First-principles data

amorphous HfO2 with 6.7 OH per nm², inhibitor layer of butyltrihydroxysilane (bound by Si(nBu)(OH)3 + OH* → SiC4H11O3* + H2O), 1.19 nm² cell, 0.8 molecules per nm² by r2SCAN+rVV10 (remark: one patch of a glass that a learned potential made; sensitive to the site; some protons have moved) → mean length of the O-Hf bonds to the surface 2.01 Å, mean Bader charge of a molecule's largest adsorbed fragment -1.40 e, change in the cell's dipole moment from the uninhibited surface (positive if its positive end points outward) -0.37 e Å